Simulation summary

r2SCAN+rVV10 predicts that anatase TiO2 with 2 Hf for Ti in 8 formula units (one quasi-random cell, stress-free, space group C2/m) (remark: not checked against measurements; functionals give different space groups) has a mean Ti–X distance (X = bonded atom) of 1.952 Å, a minimum bond length around Ti of 1.896 Å, an ECN of Ti of 5.9, a largest deviation of Ti from its ideal lattice site of 0.07 Å, a mean Hf–X distance (X = bonded atom) of 2.053 Å and a minimum bond length around Hf of 2.028 Å. r2SCAN+rVV10 predicts that an α-PbO₂-type (TiO₂)_8 cell with Al occupying 1 and Ta occupying 1 of the Ti positions (relaxed to zero stress, lowest-energy configuration sampled, SG P1) (remark: not checked against measurements; the α-PbO2-type cell's phonons weren't tested) has a mean Ti–X distance (X = bonded atom) of 1.940 Å, an ECN of Ti of 5.5, a mean Ta–X distance (X = bonded atom) of 1.966 Å, an ECN of Ta of 5.6, a mean Al–X distance (X = bonded atom) of 1.912 Å and an ECN of Al of 5.9.